Calculated properties

clean Si(001)-2×1, strained by −1.5% in its plane, reaction Si2H6(g) → Si2H5* + H* (dissociative adsorption) at the two atoms of one dimer (bare Si and bare Si), 2.29 nm² cell by r2SCAN+rVV10 (remark: not checked against measurements) → adsorption energy prior to reaction, negative for binding -0.63 eV, reaction energy relative to the separated reactants -2.51 eV
gaseous SnHBr2⁺, singlet, cation of: dibromohydridotin by ωB97X-D3(BJ) → d(Sn–H) 1.677 angstrom, Sn(center)–Br(ligand) distance 2.357 angstrom, ∠Br–Sn–Br 116 deg, bond angle ∠(Br–Sn–H) 122 deg
HCl adsorbed on the Si/Ti-terminated Ti5Si3(0001) surface by detailed balance with unit sticking on r2SCAN+rVV10//rev-vdW-DF2 (remark: the same calculation in rev-vdW-DF2 missed its lab check on binding energies; run without spin, with rev-vdW-DF2's change with spin added; the program warned about an electronic state) → log10(kd/s⁻¹) for desorption at 200 °C 9.2, log10(kd/s⁻¹) for desorption at 300 °C 10.1, log10(kd/s⁻¹) for desorption at 400 °C 10.6
hydrogen-passivated (2×1) reconstruction of the germanium (001) surface, outside the reaction site, reaction SbH3(g) → SbH2* + H* (dissociative adsorption) at the two atoms of one dimer (bare Ge and bare Ge), surface supercell of 2.56 nm² by RPBE//r2SCAN+rVV10 (remark: r2SCAN+rVV10 missed its lab check on barriers) → energy barrier measured from the adsorbed state 0.42 eV, TS energy vs. separated reactants 0.22 eV, activation energy of the reverse reaction 1.57 eV
H-elimination step cyclo[CH2CH2CH2CH2CH2CH]* → cyclo[CH2CH2CH2CH2CHCH]* + H* on an Ru(10-15) slab by RPBE//rev-vdW-DF2 → activation barrier relative to the adsorbed reactant 0.11 eV
bare monoclinic HfO2(-111), surface Hf atom (bonded to 6 O, and to O of the adsorbate; 1.3 Å below the adsorbate-free surface's top heavy atom) beside intact adsorbed EtOH, coverage 0.76 per nm² by r2SCAN ΔSCF on r2SCAN+rVV10 geometries (remark: its lab check passed, but had no case like this; less sure for a transition metal in a compound) → EB(Hf 4f7/2) − EB(substrate Hf 4f7/2) 0.07 eV, initial-state term of ΔEB(Hf 4f7/2) relative to the substrate line -0.03 eV, final-state component of the Hf 4f7/2 CLS (referenced to the substrate line) 0.10 eV
loss of C2H4 from Mo(C2H4)(CO)5 to give Mo(CO)5 in the gas phase by B2GP-PLYP-D3(BJ)//ωB97X-D3(BJ) (remark: not checked against measurements) → BDE at 0 K 1.25 eV
F⁻-assisted hydrolysis of the Si–N bond in the silicon nitride cluster model Si(NH2)3-NHSiH3 in aqueous solution, with 3 extra explicit water molecules and 1 M etchant, via an associative route by LC-ωPBE-D3(BJ)/SMD//B3LYP-D4 (remark: this method missed its lab check) → G(reactant complex) − G(separated reactants) at 25 °C 22.9 kJ/mol, Gibbs free energy of the first transition state (Si-O bond formation and 2 H transfers) relative to the separated reactants at 25 °C 82.3 kJ/mol, Gibbs energy change from the separated reactants to the first intermediate (adduct) at 25 °C 17.1 kJ/mol, Gibbs free energy change from the isolated reactants to the second transition state (hydrogen transfer) at 25 °C 52.5 kJ/mol, ΔG(IM2) relative to isolated reactants (adduct, T = 25 °C) 51.8 kJ/mol, ΔG(INT3, adduct) vs. separated reactants at 25 °C 45.7 kJ/mol
amorphous InGaZnO4, In atom (bonded to 4 O at 2.00 to 2.22 Å), defect-free, quenched sample 8 by LAK on r2SCAN geometries (remark: such values missed their lab check, which had only other elements; a learned potential made the glass) → ¹¹⁵In nuclear quadrupole coupling constant (C_Q) -340 MHz
4-formula-unit SrTiO3 perovskite supercell with 1 Ba substituted for Sr, (001)-oriented film under 0% biaxial strain, space group Pm, pseudocubic axes with a ≤ b by DFT-PBEsol (remark: the same calculation in r2SCAN+rVV10 missed its lab check; for one orientation of the dopants; the cell is polar, so this may be a frozen ferroelectric's response; r2SCAN+rVV10 missed a lab check of how strain shifts anatase's soft mode; omits the quantum motion that keeps real SrTiO3 non-polar) → a-axis soft-mode frequency 88 cm^-1, b-axis soft-mode frequency 88 cm^-1, frequency of the c-polarised soft phonon 88 cm^-1, soft-mode fraction of the ionic dielectric constant along a 0.11, fraction of the b-axis ionic permittivity due to the soft mode 0.11, soft-mode fraction of the ionic dielectric constant along c 0.61
disilicon dinitride oxide (Si2N2O) (Cmc21, #36), Si monovacancy, N↑ − N↓ equivalent to 1 μB at q = -3 and 0 μB at q = -4 by DFT-HSE06 (remark: an unsure charge correction; such values missed their lab check) → free-to-bound emission linewidth at 0 K (electron capture in charge state -3) 0.61 eV, photoluminescence linewidth at 0 K for recombination of a valence-band hole with the defect in charge state -4 0.55 eV
a shorted capacitor of tetragonal (P4mm) KNbO3 (001) between TiC(001) electrodes, 17 cation planes thick, ending in KO, rock-salt TiC strained to fit the film, abrupt single-domain model by r2SCAN+rVV10 (remark: this method missed its lab check; the electrode is strained by up to 8.1%; sensitive to the k-mesh; carriers spilled into the film in r2SCAN+rVV10, so barriers and fields reflect a pinned band edge, not the interface; includes any change in the interface's bonding) → change in electron Schottky barrier height on polarization reversal (P away from minus toward the electrode) 0.75 eV, ΔφBn on switching P from pointing toward the electrode to pointing away from it, scaled to the thick-film limit 1.66 eV, effective screening length λ 0.195 angstrom
amorphous Si3N4 with 4.3 NH2 and 4.3 NH per nm², surface Si atom (bonded to 3 N, and to F of the adsorbate; 1.8 Å below the adsorbate-free surface's top heavy atom; Si-N 1.73 to 1.76 Å, Si-adsorbate F 1.61 Å) beside reacted F2 (split into 2 × F (on Si)), coverage 0.86 per nm² by PBEsol ΔSCF on r2SCAN+rVV10 geometries (remark: its lab check passed, but had no case like this; one small patch, and a learned potential made the glass; the surface is metastable, as it has a lower form; other products may be lower) → Si 2p3/2 BE (vs. E_vac of the adsorbate-free surface, one-point calibration to experiment) 105.74 eV, EB(Si 2p3/2) − EB(substrate Si 2p3/2) 0.63 eV
perovskite SrTiO3 with 1 Hf for Ti in 4 formula units, (110) film at 0% biaxial strain, space group P1, pseudocubic axes a ≤ b, single domain at 0 K and fixed strain by DFT-PBEsol (remark: the same calculation in r2SCAN+rVV10 missed its lab check; for one orientation of the dopants; seems to include a switch that may be irreversible; the cell is polar, so this may be a frozen ferroelectric's response; omits the quantum motion that keeps real SrTiO3 non-polar) → out-of-plane differential permittivity averaged over fields from −1 to +1 MV/cm 232, induced polarization along the film normal at E = 1 MV/cm (stiffer bias polarity) 5.88 μC/cm2, out-of-plane energy storage density at 1 MV/cm (stiffer polarity) 2.75 J/cm³
aniline adsorbed on hydroxylated bixbyite In2O3(111), with 3.4 bridging OH per nm², non-dissociative adsorption, θ = 0.56 nm⁻² by RPBE-D3//r2SCAN+rVV10 (remark: not checked against measurements; a bond of the surface opens) → adsorption energy, negative when adsorption is favourable -1.22 eV
gas-phase reaction GaCl2(NiPr2) → GaHCl2 + iPrN=CMe2 by transition-state theory on ωB97M(2)//PBE0-D3(BJ) (remark: not checked against measurements) → log10 k∞ (s⁻¹) at 200 °C -3.6, log10 k∞ (s⁻¹) at 300 °C -0.6, log10 k∞ (s⁻¹) at 400 °C 1.5